Calculated properties

β-Si₃N₄(0001) functionalized with OH at 6.0/nm² and NH at 6.0/nm², band of the rock of CH3 bonded to Si (mixed with the antisymmetric Si-C stretch of CH3 bonded to Si; the 2nd highest in wavenumber of 3 such; 2 modes per cell) at the reacting site after the step O-H* + SiMe3(NMe2) → O-SiMe3* + HNMe2, 1.5 nm² per periodic cell; GGA-PBEsol (remark: not checked against measurements; the product may have lower forms; rough, from few k-points); per-cell infrared absorption intensity summed over x and y in the surface plane: 88 km/mol
amorphous oxide of In and Ga in the atomic ratio 3:1, H atom (neighbours In at 1.86 Å (which has 5 O), In at 1.89 Å (5 O); nearest O at 2.26 and 2.58 Å) at an O vacancy with one H 3.2 Å away (charge -1; as H on metal; the missing O was bonded to 4 In; the metals nearest to the vacant site are In at 1.8 Å, In at 1.8 Å, In at 2.4 Å, In at 3.8 Å and In at 3.8 Å); LAK on r²SCAN geometries (remark: such values missed their lab check, which had only other elements; a learned potential made the glass; metals trap two of the electrons, and in HSE06 such forms are almost never as stable as charge +1); ²H quadrupolar coupling constant (C_Q): 0.050 MHz; asymmetry parameter of the nuclear quadrupole interaction: 0.41
wurtzite GaN, Zn-for-Ga substitution next to an In-for-Ga substitution, total magnetic moment 1 μB for q = 0 and 0 μB for q = -1; HISS (remark: such values missed their lab check); 0 K emission peak width (FWHM) for capture of a CBM electron by the 0 charge state: 0.47 eV
a-In–Ga–Zn–O with cation ratio In:Ga:Zn = 3:2:1, In atom (bonded to 6 O at 2.10 to 2.34 Å), defect-free quenched configuration #4; LAK on r²SCAN geometries (remark: such values missed their lab check, which had only other elements; a learned potential made the glass); ¹¹⁵In nuclear quadrupole coupling constant (C_Q): 181 MHz
monoclinic HfO₂ (P2₁/c), W-for-Hf substitution next to a C-for-O substitution, charge +1, spin 1/2, on the O site with 4 Hf at a mean 2.20 Å, about C1 symmetry, nucleus: C with 1 W at 1.91 Å and 3 Hf at 2.33 to 2.44 Å, part of the defect and with the most spin; r²SCAN on HSE06 geometries (remark: this charge is never the stable one; in a test radical the isotropic part was over 25% off the all-electron value); isotropic HFCC for ¹³C: 87.8 MHz; b(¹³C) (where A∥ = a + 2b): 57.4 MHz
F on N's site with added H near the interface of Si3N4 on the polar faces of GaN, 6.1 Å from the Si₃N₄/Ga-face GaN(0001) interface (interface 1), on the GaN side; HISS (remark: one site in one model; shallow levels aren't counted); energetically favoured charge state with E_F at the top of the GaN valence band: 3 e; stable charge state at the CBM of GaN: 1 e
wurtzite GaN co-doped with Mg (8.33% of cation sites) and Si (8.33% of cation sites), (0001) film, +2% biaxial strain, one Ga₄₀Mg₄Si₄N₄₈ SQS; r²SCAN (remark: the same calculation in r2SCAN+rVV10 missed its lab check); ε_∞,⊥: 5.36; optical dielectric constant along the c-axis: 5.39
gaseous Ca2(iPr-guan)4, from the crystal with space group P-1, 2 formula units per primitive cell, hypothetical packing copied from the Sr analogue; rev-vdW-DF2; dipole moment: 1.81 D; d_avg(Ca–N): 2.499 Å; d_avg(Ca–C): 2.952 Å; average bridged Ca–Ca distance: 3.374 Å
amorphous oxide of Ga and Zn in the atomic ratio 1:1, Zn atom (bonded to 5 O at 1.91 to 2.28 Å), defect-free quenched configuration #6; r²SCAN with semicore states (remark: such values missed their lab check; a learned potential made the glass; the sign means little, as η is near 1); ⁶⁷Zn C_Q: 13.4 MHz
InSb (F-43m) with Ge on 6.25% of the Sb sites (9.0×10²⁰ cm⁻³), periodic array of neutral dopants, at the undoped r2SCAN+rVV10 lattice, no spin-orbit coupling; TASK on r²SCAN geometries (remark: the same calculation in HSE06 missed its lab check); increase in the optical gap ΔE_g,opt: 0.555 eV; hole effective mass from the plasma frequency: 0.384 m0; unscreened plasma energy ħω_p: 1.80 eV
amorphous In2O3, reaction In-O + H2 → In-H + H-O of one molecule with one In-O bond, at one 2.13 Å bond picked for a low transition state, with the attacked In bonded to 5 O, and the leaving O to 4 In at angles of 102°, 112° and 141° to the bond, at the transition state; r²SCAN+rVV10 (remark: a learned potential made the glass; other bonds change too; reducing the cations instead may be far more favourable); ν_imag (rest of the glass frozen): 277 cm-1; In–O distance (attacked atom to leaving atom): 3.46 Å; separation between the In under attack and the incoming molecule's attacking H: 2.66 Å; H–H separation between the attacking and transferring atoms of the molecule: 0.76 Å; r(leaving O···transferred H): 1.85 Å
gaseous Si(OEt), name: ethoxosilicon; binary-encounter-Bethe (BEB) theory on G0W0 levels//ωB97X-D3(BJ) (remark: not checked against measurements); Maxwellian-averaged ionization rate coefficient at an electron temperature of 2 eV: 9.2e-16 m³/s; Maxwellian-averaged ionization rate coefficient at an electron temperature of 3 eV: 4.5e-15 m³/s; Maxwellian-averaged ionization rate coefficient at an electron temperature of 5 eV: 2.1e-14 m³/s; Maxwellian-averaged ionization rate coefficient at an electron temperature of 10 eV: 8.9e-14 m³/s